First-principles data

We ran MACE-MPA-0 (machine-learned potential) on CaY2Pt3 [P4/mmm] and found that its elastic constant C44 is 33.63 GPa, its VRH Poisson's ratio is 0.314, its polycrystalline P-wave velocity is 3.510 km/s, its transverse sound velocity v_t of the polycrystalline aggregate is 1.826 km/s and its θ_D^el is 218.5 K.

When Hg3STe2 [P63mc] is calculated with Stillinger-Weber (force field), the elastic constant C44 is 14.79 GPa, the VRH Poisson's ratio is 0.351, the polycrystalline P-wave velocity is 2.951 km/s, the transverse sound velocity v_t of the polycrystalline aggregate is 1.413 km/s and the θ_D^el is 151.4 K.

When Ir2CuZn [P4mm] is calculated with PET-MAD-S 1.6 (machine-learned potential), the elastic constant C44 is 113.5 GPa, the VRH Poisson's ratio is 0.286, the polycrystalline P-wave velocity is 4.466 km/s, the transverse sound velocity v_t of the polycrystalline aggregate is 2.443 km/s and the θ_D^el is 341.6 K.

We ran PET-OMAD-S (machine-learned potential) on Pt2CdCu [P4mm] and found that its elastic constant C44 is 72.43 GPa, its VRH Poisson's ratio is 0.352, its polycrystalline P-wave velocity is 3.929 km/s, its transverse sound velocity v_t of the polycrystalline aggregate is 1.880 km/s and its θ_D^el is 255.4 K.

When Pt4Ag3 [I4/mmm] is calculated with PET-OMat-S (machine-learned potential), the elastic constant C44 is 56.33 GPa, the VRH Poisson's ratio is 0.356, the polycrystalline P-wave velocity is 3.753 km/s, the transverse sound velocity v_t of the polycrystalline aggregate is 1.774 km/s and the θ_D^el is 234.1 K.

We ran rVV10 on SnIn4S7 [P-3m1] and found that its elastic constant C44 is 12.80 GPa and its VRH Poisson's ratio is 0.315.

We ran PET-MAD-S 1.6 (machine-learned potential) on PbSi4C5 [P3m1] and found that its elastic constant C44 is 106.4 GPa, its VRH Poisson's ratio is 0.208, its polycrystalline P-wave velocity is 8.192 km/s, its transverse sound velocity v_t of the polycrystalline aggregate is 4.973 km/s and its θ_D^el is 717.5 K.

We ran PET-MAD-S 1.6+D3(BJ) (machine-learned potential) on ordered In0.5Sc0.5N [I-42d] and found that its elastic constant C44 is 76.18 GPa, its VRH Poisson's ratio is 0.344, its polycrystalline P-wave velocity is 6.234 km/s, its transverse sound velocity v_t of the polycrystalline aggregate is 3.040 km/s and its θ_D^el is 412.6 K.

We ran PET-OMAD-S (machine-learned potential) on Ta2W3C2N3 [P3m1] and found that its elastic constant C44 is 177.9 GPa, its VRH Poisson's ratio is 0.264, its polycrystalline P-wave velocity is 6.222 km/s, its transverse sound velocity v_t of the polycrystalline aggregate is 3.522 km/s and its θ_D^el is 533.4 K.

When calcite LuBO3 [R-3c] is calculated with DFT (PBEsol), the elastic constant C44 is 69.25 GPa, the VRH Poisson's ratio is 0.314, the polycrystalline P-wave velocity is 5.937 km/s, the transverse sound velocity v_t of the polycrystalline aggregate is 3.092 km/s and the θ_D^el is 459.9 K.

We ran PET-MAD-S 1.6 (machine-learned potential) on V3Te4 [P63/m] and found that its elastic constant C44 is 47.37 GPa, its VRH Poisson's ratio is 0.250, its polycrystalline P-wave velocity is 3.702 km/s, its transverse sound velocity v_t of the polycrystalline aggregate is 2.136 km/s and its θ_D^el is 247.1 K.

We ran PET-OMat-S (machine-learned potential) on Na2AgTlCl6 [R3] and found that its elastic constant C44 is 6.93 GPa, its VRH Poisson's ratio is 0.371, its polycrystalline P-wave velocity is 3.150 km/s, its transverse sound velocity v_t of the polycrystalline aggregate is 1.428 km/s and its θ_D^el is 161.2 K.